Calculated properties

Within DFT (r2SCAN), triclinic Fe3Ni5Si6B2 (space group P1, no. 1) is found to have an average volume per atom of 10 Å³/atom.
Within r²SCAN+rVV10, cubic Co2MnSe4 (space group Fd-3m, no. 227) is found to have an average volume per atom of 19 Å³/atom.